parallel-stacked CdCl2 on top of HfSe2 with AbC CaB stacking, sites lettered from the bottom, anions in capitals, strained to a common lattice | HSE06-D3(BJ) on r2SCAN+rVV10 geometries (remark: not checked against measurements; sensitive to the layer spacing, which this method didn't relax) | relative stacking energy (AbC AbC taken as zero): 92.24 meV per unit cell
ZrSSe over PtSe2 (S, Zr and Se planes from the bottom up) at the AbC AbC/AbC BcA midpoint stacking, sites lettered from the bottom, anions in capitals, strained to a common lattice | r2SCAN+rVV10 (remark: not checked against measurements) | relative stacking energy (AbC AbC taken as zero): 25.32 meV per unit cell | vertical distance between the nearest atomic planes of adjacent layers: 3.172 Å | electrostatic potential difference (vacuum above minus vacuum below): -86.3 mV
parallel bilayer of CdI2-type PbBr2 midway between AbC AbC and AbC BcA stacking, sites lettered from the bottom, anions in capitals | HSE06-D3(BJ) on r2SCAN+rVV10 geometries (remark: not checked against measurements; sensitive to the layer spacing, which this method didn't relax) | relative stacking energy (AbC AbC taken as zero): 27.01 meV per unit cell
parallel bilayer of MgBr2 on HfSe2 with its upper layer shifted 5/12 of the cell's long diagonal from AbC CaB stacking, sites lettered from the bottom, anions in capitals, strained to a common lattice, AbC AbC is at 1/3 | r2SCAN+rVV10 (remark: not checked against measurements) | relative stacking energy (AbC AbC taken as zero): 8.11 meV per unit cell | vertical distance between the nearest atomic planes of adjacent layers: 3.309 Å | electrostatic potential difference (vacuum above minus vacuum below): 104.8 mV
AbC BcA-stacked parallel GeI2 bilayer, sites lettered from the bottom, anions in capitals | HSE06-D3(BJ) on r2SCAN+rVV10 geometries (remark: not checked against measurements; sensitive to the layer spacing, which this method didn't relax) | relative stacking energy (AbC AbC taken as zero): 9.38 meV per unit cell
a bilayer of HfSSe (S-Hf-Se from the bottom) on HfSe2 in AbC BcA stacking, sites lettered from the bottom, anions in capitals, strained to a common lattice | HSE06-D3(BJ) on r2SCAN+rVV10 geometries (remark: not checked against measurements; sensitive to the layer spacing, which this method didn't relax) | relative stacking energy (AbC AbC taken as zero): 33.19 meV per unit cell
monolayer PtSSe on monolayer HfS2, Se-Pt-S from the bottom, in AbC BcA stacking, sites lettered from the bottom, anions in capitals, strained to a common lattice | rev-vdW-DF2 (remark: not checked against measurements; sensitive to the choice of valence shells) | relative stacking energy (AbC AbC taken as zero): 17.62 meV per unit cell | vertical distance between the nearest atomic planes of adjacent layers: 3.098 Å
bilayer of SnSSe (Se-Sn-S from the bottom) on SnSSe (S-Sn-Se from the bottom) with its upper layer shifted 1/6 of the cell's long diagonal from AbC CaB stacking, sites lettered from the bottom, anions in capitals, AbC AbC is at 1/3 | r2SCAN+rVV10 (remark: not checked against measurements) | relative stacking energy (AbC AbC taken as zero): 48.17 meV per unit cell | vertical distance between the nearest atomic planes of adjacent layers: 3.594 Å
a parallel bilayer of MgCl2 midway between AbC AbC and AbC BcA stacking, sites lettered from the bottom, anions in capitals | r2SCAN+rVV10 (remark: not checked against measurements) | relative stacking energy (AbC AbC taken as zero): 9.54 meV per unit cell | vertical distance between the nearest atomic planes of adjacent layers: 3.215 Å